First-principles data

Within transition-state theory on optB88-vdW//r²SCAN+rVV10, bis(acetylacetonato)dioxomolybdenum adsorbed on a full inhibitor layer of acetylacetone (enol) (bound by Hacac → C5H7O2* + ½ H2; 3.3 per nm²) on clean Mo(110) (surface cell area 1.54 nm², p = 10 Pa) (remark: not checked against measurements; with estimated vibrations) is found to have a log10 of the equilibrium fractional coverage by the intact molecule, ignoring reactions (250 °C) of -5.0.